Simulation summary

1. Na6Ca3U2O12 [C2]: r2SCAN meta-GGA density 4.72 g/cm³, energy above competing phases 37 meV/atom, cohesive energy 5.29 eV/atom
2. CaRuO3 [Pnma]: time-dependent r2SCAN main peak of electron energy loss by TDDFT 36.5 eV
3. FeAs2O6 [P-31m]: r2SCAN+U magnetic moment 0.00 μB/atom
4. (100) NbSiO4 surface [I41/amd]: r2SCAN meta-GGA surface energy 0.85 J/m2
5. ordered Ge0.5Si0.5S2 [I-4], temperature: 300, mass of: Ge, mass: 28.1: Boltzmann equation in r2SCAN, with Ge's mass set to 28.1 mean lattice thermal conductivity at 300 K by the Boltzmann equation in r2SCAN, with one element's mass changed 11.06 W/(m K), lattice thermal conductivity in its best direction at 300 K by the Boltzmann equation in r2SCAN, with one element's mass changed 12.97 W/(m K), lattice thermal conductivity in its worst direction at 300 K by the Boltzmann equation in r2SCAN, with one element's mass changed 10.10 W/(m K), ratio of the best direction's lattice thermal conductivity to the worst's at 300 K by the Boltzmann equation in r2SCAN, with one element's mass changed 1.28, mean lattice thermal conductivity with one isotope of each element at 300 K by the Boltzmann equation in r2SCAN, with one element's mass changed 11.25 W/(m K), mean width of the phonons, as a share of their frequency, at 300 K by the Boltzmann equation in r2SCAN, with one element's mass changed 0.70 %
6. CsPb3Bi [I4mm]: Meep, on r2SCAN contrast of the mask's dense lines 95.2 %, mask's difference in best focus between two pitches 20.1 nm
7. Mg3Te2Se [Cc]: r2SCAN+rVV10 volume 30.7 Å³/atom
8. TiGeO4 [Cmmm]: Boltzmann equation in r2SCAN share of the lattice thermal conductivity that is tunnelling between modes at 300 K by the Boltzmann equation in r2SCAN 2.59 %, ratio of the best direction's lattice thermal conductivity to the worst's at 300 K by the Boltzmann equation in r2SCAN 2.18, lattice thermal conductivity in its worst direction at 300 K by the Boltzmann equation in r2SCAN 12.61 W/(m K), mean width of the phonons, as a share of their frequency, at 300 K by the Boltzmann equation in r2SCAN 2.40 %, mean lattice thermal conductivity in r2SCAN at 300 K 18.78 W/(m K)
9. BiCo2O6 [P-31m]: r2SCAN meta-GGA ratio of the second-greatest to the greatest of the three principal plasma energies 0.61, share of sunlight that a flat surface absorbs 62 %, transmittance of daylight through a film 10 nm thick 59 %, plasmonic quality −ε1/ε2 at 633 nm 0.00, reflectance at 633 nm 21 %, contrast of the reflectance between polarisations at 633 nm 5 points
10. NaMnCl4 [P2/c]: r2SCAN+rVV10 shear modulus 11 GPa, Young's modulus 30 GPa
11. double perovskite Ca2AlTaO6: r2SCAN meta-GGA magnetic moment 0.00 μB/atom
12. wurtzite-stannite Cu2CdGeS4, temperature: 300: Boltzmann equation in r2SCAN+rVV10 mean lattice thermal conductivity at 300 K by the Boltzmann equation in r2SCAN 4.43 W/(m K), lattice thermal conductivity in r2SCAN with dispersion forces at 300 K in the worst direction 3.69 W/(m K), ratio of the lattice thermal conductivity in r2SCAN with dispersion forces at 300 K in the best direction to that in the worst 1.34, mean width of the phonons, as a share of their frequency, in r2SCAN with dispersion forces at 300 K 2.3 %, share of the lattice thermal conductivity that is tunnelling between modes at 300 K by the Boltzmann equation in r2SCAN 2.83 %